DFT results

compound & symmetry & case & functional & remark & result \\
\hline
wurtzite mercury(II) telluride & P6$_{3}$mc, #186 & +0.75% biaxial strain in the (11-20) plane & DFT-LDA & - & wavenumber of the lowest-lying optical phonon at the Brillouin zone centre (negative if imaginary) 18.64 cm^-1 \\
monoclinic titanium iridium ruthenium silicide (Ti$_{2}$IrRuSi$_{4}$) & Pm, #6 & - & r2SCAN+rVV10 & doubtful: it includes the strain energy of another functional's geometry & E$_{form}$ -0.56 eV per atom \\
SnGeS2Se2 & - & sheet & r2SCAN meta-GGA & - & calculated energy band gap 0.66 eV \\
trigonal In$_{3}$Al$_{3}$N$_{5}$P & P3m1, #156 & +2.4% biaxial strain in the (0001) plane & DFT (PBEsol) & - & atomic volume 14.3 Å³/atom \\